Formula, System, Theory, Remark, Areal density of contacts from the film's O to the electrode's Nb [per nm²], Shortest length of contacts from the film's O to the electrode's Nb [Å], Mean length of contacts from the film's O to the electrode's Nb [Å], Areal density of contacts from the film's Pb to the electrode's Nb [per nm²], Shortest length of contacts from the film's Pb to the electrode's Nb [Å], Mean length of contacts from the film's Pb to the electrode's Nb [Å]
tetragonal (P4mm) PbTiO3(001) sandwiched between NbO2-terminated SrNbO3(001) electrodes under short-circuit conditions, "17 cation planes thick, ending in PbO, cubic perovskite SrNbO3 strained to fit the film, started as one domain, polarity named as it started, at the interface that the polarization points toward", r2SCAN+rVV10, "not checked against measurements; the film split into two opposed domains, so its polarization and field are only means; the relaxation didn't fully converge; the film reconstructed here", 6.6, 1.89, 1.89, 26.6, 3.65, 3.65